First-principles data

Compound	Symmetry	System	Theory	Remark	Result
alpha-Al2O3	R-3c	silicon atom occupying an aluminum lattice site complexed with a magnesium atom occupying an aluminum lattice site, charge +1, spin 1/2, about C1 symmetry, nucleus: Mg with 6 O at 1.93 to 2.33 Å, part of the defect, 2.33 Å from the atom with the most spin	DD-PBE0 on HSE06 geometries	-	²⁵Mg nuclear quadrupole coupling constant 10.1 MHz; integrated spin magnetization in the atom's Voronoi volume 0.004 electrons
MgO	Fm-3m	Li on Mg's site next to Na on Mg's site, charge 0, spin 1, about C2v symmetry, nucleus: Mg with 6 O at 2.02 to 2.14 Å, 2.14 Å from the atom with the most spin, mean of 2 alike	HSE06	HSE06, which gave the structure, may spread the hole too far	²⁵Mg nuclear quadrupole coupling constant 3.36 MHz; ηQ 0.74; integrated spin magnetization in the atom's Voronoi volume 0.002 electrons; PAW-sphere s spin population of the atom -0.002 electrons; d-orbital spin population in the atom's PAW sphere 0.002 electrons